First-principles data

Q: What does r2SCAN with spin–orbit coupling give for C2H16N2Na4O16P4Zn [P-1]?
A: The valence-band spin splitting is 0.00 meV, the valence-band spin-splitting constant is 0.00 eV Å, the conduction-electron spin splitting is 0.00 meV and the spin-splitting strength α in the conduction band is 0.00 eV Å.